First-principles data

formula, space group, case, functional, remark, result
amorphous InGaZnO_x (In/Ga/Zn molar ratio 4/2/3), -, "Zn atom (bonded to 5 O at 2.00 to 2.26 Å), quenched, defect-free, sample ID 5", DFT-r2SCAN, such values missed their lab check; a learned potential made the glass, electric quadrupole interaction constant C_Q(⁶⁷Zn) 21.0 MHz; asymmetry parameter η of the electric field gradient tensor 0.28
gas-phase dissociation HNMe2⁺ → NMe2⁺ + H, -, parent molecule: dimethylamine, ωB97M-V//ωB97X-D3(BJ), "not checked against measurements; a ground state's spin is unsure; the ion is taken intact, though it has a lower isomer", dissociation energy at 0 K 4.55 eV
amorphous InGaZnO_x (In/Ga/Zn molar ratio 2/2/1), -, "O atom (bonded to 1 In, 2 Ga and 1 Zn at 1.82 to 2.30 Å), quenched, defect-free, sample ID 4", HSE06 on r2SCAN geometries, such values missed their lab check; a learned potential made the glass, oxygen-17 quadrupolar coupling C_Q -3.77 MHz
underdense amorphous InGaZnO₄ of density 4.75 g/cm³, -, "In atom (bonded to 5 O at 2.08 to 2.31 Å), quenched, defect-free, sample ID 1", HSE06 on r2SCAN geometries, "such values missed their lab check, which had only other elements; a learned potential made the glass", C_Q(¹¹⁵In) -193 MHz
amorphous Si₃N₄ surface with 4.3 NH₂ nm⁻² and 4.3 NH nm⁻², -, "reaction Ru(PhEt)(Et-chd) → Ru(PhEt)* + Et-chd (Ru(PhEt)(Et-chd) = (1-ethyl-1,4-cyclohexadiene)(ethylbenzene)ruthenium) at a full inhibitor layer of acetic acid (bound by AcOH + NH2* → C2H3O2* + NH3; 4.3 per nm²), less one molecule per cell,, surface cell area 1.16 nm²", HSE06-D3(BJ)//r2SCAN+rVV10, "not checked against measurements; from a constrained structure, not a true saddle; its edge-sharing tetrahedra may be unusually reactive; one patch of a glass that a learned potential made; the slab has a lower form", "transition-state energy referenced to the reactants at infinite separation 0.89 eV; change in transition-state energy due to the inhibitor (inhibited − uninhibited, most favorable site on each) 0.07 eV"
extra O atom at the dangling bond of a Si atom bound to three C atoms near the interface of SiO₂ on the (0001) and (000-1) faces of 4H-SiC, -, "at a depth of 0.8 Å in 4H-SiC, measured from interface 1 between its Si face (0001) and SiO₂", DFT-HSE06, "one site in one model; the site was built around H, so may be tight; a lower structure may be missing; the passivant also bonds to other atoms; the defect moves or rebonds away from this site; not checked against measurements", "O binding energy at fixed charge state q = +1 (free-atom reference, positive = bound) 3.40 eV; O binding energy Eb (vs. free atom, positive = bound, EF at the 4H-SiC VBM) 3.40 eV"
periodic bulk crystal of MgF₂, P42/mnm, etch reaction MgF2(s) + 2 H2(g) → MgH2(g) + 2 HF(g), HSE06-D3(BJ)//r2SCAN+rVV10, only r2SCAN+rVV10 has a lab check's verdict, overall ΔE per removed atom 7.39 eV
protolysis reaction WF₆(g) + HN(CH₃)₂(g) → W(N(CH₃)₂)F₅(g) + HF(g), -, -, ωB97X-D3(BJ), -, "ΔS‡(298 K, 1 bar) relative to separated reactants on the singlet surface -162.0 J/(mol K); ΔZPVE from the separated reactants to the singlet TS 1.1 kJ mol⁻¹"
In₂LiRh, Fm3̄m, -, RPBE, not checked against measurements, "Drude plasma frequency squared, (ħω_p,D)² 44.8 eV²"
Si₃Ge (P-4m2) doped with arsenic to 2.5×10²⁰ cm⁻³ (0.694% of the silicon sites), -, "ordered alloy, periodic array of neutral dopants, site beside 2 Si and 2 Ge, at the undoped r2SCAN lattice, site symmetry mm2, no spin-orbit coupling", TASK on r2SCAN geometries, "not checked against measurements; another form is close in energy, and other methods may prefer it; the sampled k-points may miss some valleys", Fermi energy measured from the bottom of the conduction band 0.297 eV
substitutional Zr on the Ru site in amorphous Ru₅₀Ta₅₀, -, site-averaged, PBEsol on r2SCAN geometries, not checked against measurements; a learned potential made the glass; some hops differ from the host atom's; only 2 sites gave a value; sites were chosen for an easy hop of the host's atom, "vacancy binding energy, Eb, with a neighbouring Ru vacancy (positive if attractive) 0.51 eV"
gaseous ReO2H, -, name: hydridodioxorhenium, ωB97X-D3(BJ), a ground state's spin is unsure, zero-point energy 0.332 eV